First-principles data

According to AM05, Cu2 Pt3 (P4/m, #83) has a density of states within about 0.4 eV of the Fermi level of 0.955 states/eV per atom.
At the r²SCAN level, Ge1 Ir2 Mg4 Si1 (P-6m2, #187) shows a volume of 16.9 Å³/atom.
At the optB88-vdW level, the neutral rhodium vacancy (next to 8 Rh and 4 V) in Ga1 Rh6 V1 (P4/mmm, #123) (32-atom cell) shows a density of states within about 0.4 eV of the Fermi level of 0.930 states/eV per atom.
According to r²SCAN, Br2 Cs1 F1 Sn1 (010) (P21/m, #11) (8.7 Å film) has a surface energy of 0.15 J/m2.